Q: What does MACE-MPA-0 (machine-learned potential) give for ordered Mg0.5Hg0.5O (P3m1, #156) (remark: without LO-TO splitting)?
A: The maximum zone-center phonon frequency (no LO-TO splitting) is 569 cm-1.